With r2SCAN molecular dynamics, we obtain for one impact of a neutral 25 eV Ar atom on pristine (100) facet of MgO (along the surface normal, aimed 0.1 Å off the outermost atom (O), line of flight 0.09 Å from O at the top and 0.10 Å from Mg 2.1 Å down from the top, substrate at 0 K, at maximum projectile force) (remark: one trajectory, not a mean) a net force on the projectile of 22.8 eV/Å, a projectile distance to the closest oxygen atom of 1.63 Å and a projectile depth below the topmost host atom (negative if above) of -1.33 Å.